Simulation summary

Crystal & Symmetry & Case & Method & Remark & Result \\
\hline
ordered Ga₀.₅Al₀.₅P & P4̄m2, tetragonal & biaxial ε∥ = -0.5%, (001) plane & PET-OMAD-S (machine-learned potential) & - & ΔE vs. the undeformed cell 0.376 meV atom⁻¹; average in-plane stress (tensile positive) -0.597 GPa \\
In₂AlP₂As & P3m1, trigonal & ε_biax = -4.5% in the (0001) plane, all other strains zero & PBEsol & - & ΔE vs. the undeformed cell 57.45 meV atom⁻¹; average in-plane stress (tensile positive) -9.119 GPa \\
ordered In₀.₇₅Al₀.₂₅P₀.₅As₀.₅ & Amm2, orthorhombic & uniaxially strained by +1.5% along [001], zero transverse strain & r2SCAN & - & ΔE vs. the undeformed cell 1.742 meV atom⁻¹; uniaxial stress (tension positive) 1.444 GPa \\
wurtzite BeS & P6₃mc, hexagonal & biaxial ε∥ = +1.5%, (112̄0) plane & SevenNet-l3i5+D3(BJ) (machine-learned potential) & - & ΔE vs. the undeformed cell 3.729 meV atom⁻¹; average in-plane stress (tensile positive) 2.795 GPa \\
Cd₄Hg₂STe₅ & P3m1, trigonal & ε_biax = +2% in the (0001) plane, all other strains zero & r2SCAN & - & ΔE vs. the undeformed cell 7.466 meV atom⁻¹; average in-plane stress (tensile positive) 1.716 GPa \\
CuPt4 & I4/m & -0.8% biaxial strain in the (001) plane & MEAM (force field) & - & ΔE vs. the undeformed cell 1.208 meV atom⁻¹; average in-plane stress (tensile positive) -1.638 GPa \\
ordered Ge₀.₅Si₀.₅C & R3m, rhombohedral & ε_[0001] = -1%, uniaxial & r2SCAN & - & ΔE vs. the undeformed cell 1.789 meV atom⁻¹; uniaxial stress (tension positive) -4.874 GPa \\
BaZnO₂ & Cmcm, orthorhombic & ε_biax = -1.5% in the (001) plane, all other strains zero & LDA & - & ΔE vs. the undeformed cell 6.900 meV atom⁻¹; average in-plane stress (tensile positive) -4.918 GPa \\
GaBAs₂ & P3m1, trigonal & biaxial ε∥ = +2.4%, (0001) plane & PET-OMAD-S+D3(BJ) (machine-learned potential) & - & ΔE vs. the undeformed cell 12.37 meV atom⁻¹; average in-plane stress (tensile positive) 4.402 GPa \\
Sr₂AlO₃H & I4mm, tetragonal & biaxial ε∥ = -1.5%, (110) plane & PBEsol & - & ΔE vs. the undeformed cell 4.613 meV atom⁻¹; average in-plane stress (tensile positive) -3.999 GPa \\
ordered AlAs₀.₇₅Sb₀.₂₅ & Pmm2, orthorhombic & biaxial ε∥ = +1%, (001) plane & r2SCAN & - & ΔE vs. the undeformed cell 1.645 meV atom⁻¹; average in-plane stress (tensile positive) 1.071 GPa \\
beta-InSe & P63/mmc & +1% uniaxial strain along [1-100] & rVV10 & - & ΔE vs. the undeformed cell 0.461 meV atom⁻¹; uniaxial stress (tension positive) 0.492 GPa \\
ordered HgSe₀.₇₅Te₀.₂₅ & R3m, rhombohedral & biaxial ε∥ = -1.2%, (112̄0) plane & r2SCAN & - & ΔE vs. the undeformed cell 1.853 meV atom⁻¹; average in-plane stress (tensile positive) -0.819 GPa \\
ordered Si₀.₅Ge₀.₅ & P3̄m1, trigonal & biaxial ε∥ = +1.5%, (0001) plane & GFN1-xTB (tight binding) & - & ΔE vs. the undeformed cell 5.224 meV atom⁻¹; average in-plane stress (tensile positive) 2.377 GPa \\
Ge₂N₂O & Cmc2₁, orthorhombic & uniaxially strained by +2% along [010], zero transverse strain & BEEF-vdW & - & ΔE vs. the undeformed cell 2.431 meV atom⁻¹; uniaxial stress (tension positive) 2.993 GPa \\
ordered Sr₀.₅Ca₀.₅La₂InN & I4/mmm, tetragonal & ε_[110] = +2.4%, uniaxial & PBEsol & - & ΔE vs. the undeformed cell 4.830 meV atom⁻¹; uniaxial stress (tension positive) 2.485 GPa \\
ordered Mg₀.₅Cd₀.₅S & P3m1, trigonal & uniaxially strained by -3% along [11̄00], zero transverse strain & r2SCAN & - & ΔE vs. the undeformed cell 6.337 meV atom⁻¹; uniaxial stress (tension positive) -2.647 GPa \\
LuMoO₄Br & P1̄, triclinic & uniaxially strained by +1.6% along [001], zero transverse strain & PBEsol & - & ΔE vs. the undeformed cell 1.527 meV atom⁻¹; uniaxial stress (tension positive) 1.767 GPa \\
ordered In₀.₅Ga₀.₅S₀.₅Se₀.₅ & P3m1, trigonal & biaxial ε∥ = -0.75%, (0001) plane & LDA & - & ΔE vs. the undeformed cell 0.888 meV atom⁻¹; average in-plane stress (tensile positive) -0.766 GPa \\
B1 TaC & - & biaxial ε∥ = -1.6%, (110) plane & HSE06 & doubtful & ΔE vs. the undeformed cell 13.09 meV atom⁻¹ \\
ZnTiO₃ & P1̄, triclinic & biaxial ε∥ = -1%, (001) plane & r2SCAN & - & ΔE vs. the undeformed cell 1.113 meV atom⁻¹; average in-plane stress (tensile positive) -1.266 GPa \\
ScNbO₄ & C2/m, monoclinic & biaxial ε∥ = +2.4%, (001) plane & r2SCAN & - & ΔE vs. the undeformed cell 16.68 meV atom⁻¹; average in-plane stress (tensile positive) 7.698 GPa \\
SrAl₄O₇ & C2/c, monoclinic & ε_[010] = +1%, uniaxial & rigid-ion Morse (force field) & - & ΔE vs. the undeformed cell 0.545 meV atom⁻¹; uniaxial stress (tension positive) 1.393 GPa \\
TiSiC2 & P3m1 & -2% uniaxial strain along [0001] & r2SCAN & - & ΔE vs. the undeformed cell 2.372 meV atom⁻¹; uniaxial stress (tension positive) -3.101 GPa \\
BaSi₂ & P4₃32, cubic & uniaxially strained by +1.5% along [001], zero transverse strain & vdW-DF3-opt2 & - & ΔE vs. the undeformed cell 1.374 meV atom⁻¹; uniaxial stress (tension positive) 1.200 GPa \\
In2BP3 & I-4m2 & -2.4% biaxial strain in the (001) plane & rev-vdW-DF2 & - & ΔE vs. the undeformed cell 9.437 meV atom⁻¹; average in-plane stress (tensile positive) -3.109 GPa \\
cubic Na₃Sb & Fm3̄m, cubic & ε_[001] = -0.5%, uniaxial & LDA & - & ΔE vs. the undeformed cell 0.023 meV atom⁻¹; uniaxial stress (tension positive) -0.051 GPa \\
L12 MnNi₃ & Pm3̄m, cubic & ε_biax = +1.6% in the (001) plane, all other strains zero & MACE-MPA-0 (machine-learned potential) & - & ΔE vs. the undeformed cell 7.489 meV atom⁻¹; average in-plane stress (tensile positive) 6.288 GPa \\
Ba₂InO₃F & P4/nmm, tetragonal & biaxial ε∥ = -1%, (001) plane & WC & - & ΔE vs. the undeformed cell 1.711 meV atom⁻¹; average in-plane stress (tensile positive) -1.738 GPa \\
In₂AlBAs₄ & Amm2, orthorhombic & ε_biax = +2.25% in the (001) plane, all other strains zero & N12 & - & ΔE vs. the undeformed cell 10.05 meV atom⁻¹; average in-plane stress (tensile positive) 3.165 GPa \\
Cs₂PbCl₂At₂ & I4/mmm, tetragonal & ε_[110] = +1%, uniaxial & PBEsol & - & ΔE vs. the undeformed cell 0.283 meV atom⁻¹; uniaxial stress (tension positive) 0.207 GPa \\
MgZnSe2 & P-4m2 & +2.25% biaxial strain in the (001) plane, other dimensions held & PBEsol & - & ΔE vs. the undeformed cell 7.592 meV atom⁻¹; average in-plane stress (tensile positive) 2.430 GPa \\